Calculated properties

## layer of adsorbed CHC on Si-terminated C49 TiSi₂(021) (lattice parameters a < c < b), 1.36 nm² surface supercell
rev-vdW-DF2 results
remark: not checked against measurements
average formation energy per adsorbate at a coverage of 0.7 nm⁻², relative to gas-phase CH₄ and H₂: 2.59 eV
average formation energy per adsorbate at a coverage of 3.7 nm⁻², relative to gas-phase CH₄ and H₂: 2.63 eV

## adlayer of CuCp on Al-terminated θ-CuAl2(001), 1.83 nm² surface supercell
optB88-vdW//rev-vdW-DF2 results
remark: not checked against measurements
integral formation energy per adsorbate at 0.5 nm⁻², Cu(s)/CH₄(g)/H₂(g) references: 5.26 eV
integral formation energy per adsorbate at 1.6 nm⁻², Cu(s)/CH₄(g)/H₂(g) references: 5.18 eV
integral formation energy per adsorbate at 2.7 nm⁻², Cu(s)/CH₄(g)/H₂(g) references: 5.14 eV
integral formation energy per adsorbate at 3.3 nm⁻², Cu(s)/CH₄(g)/H₂(g) references: 5.31 eV

## adlayer of TiCp on N/Ti-terminated TiN(100), 1.34 nm² surface supercell
rev-vdW-DF2 results
remark: not checked against measurements
integral formation energy per adsorbate at 0.7 nm⁻², Ti(s)/CH₄(g)/H₂(g) references: 5.20 eV
integral formation energy per adsorbate at 2.2 nm⁻², Ti(s)/CH₄(g)/H₂(g) references: 4.31 eV
integral formation energy per adsorbate at 3.7 nm⁻², Ti(s)/CH₄(g)/H₂(g) references: 4.48 eV
integral formation energy per adsorbate at 5.2 nm⁻², Ti(s)/CH₄(g)/H₂(g) references: 5.07 eV

## adsorbed SiCl on the (211) surface of rhodium, 1.07 nm² surface supercell
r2SCAN+rVV10//rev-vdW-DF2 results
remark: the surface itself rearranges; the slab's lower magnetic state isn't used
E_f/adsorbate (mean) at 11.2 per nm², gas references SiH₄, HCl and H₂: -2.66 eV